Computed values

[rev-vdW-DF2//r²SCAN+rVV10] H-covered GaP(001)-2×2, neutral Te atom on P's site, a single H on every dimer, surface cell of 1.18 nm² (remark: r2SCAN+rVV10 missed its lab check; includes a rearrangement of the surface): segregation energy from the ninth atomic layer to the top atomic layer (a covered site) (negative if favourable) = -0.74 eV